Simulation summary

At the DFT-PBEsol level, monoclinic ScLaSi<sub>2</sub>O<sub>7</sub> (C2) shows a mean La-site bond distance (CN = 6) of 2.421 Å.